* pair of bare Ru(0001) and, as its reference, amorphous Al2O3 with 7.2 OH/nm², initial uptake of tetrakis(dimethylamido)titanium with no inhibitor, P_prec = 10 Pa: transition-state theory on rev-vdW-DF2//r²SCAN+rVV10 (no better than guessing on published processes) (remark: this method missed its lab check on sticking probabilities; first steps on ideal surfaces, not a film's selectivity; one patch of a glass that a learned potential made; the slab has a lower form; this approach missed its lab check on selectivity; uptake on Ru(0001) may be too high) log10 of the uptake selectivity for Ru(0001) over Al2O3 (ratio of rates) at 150 °C 0.2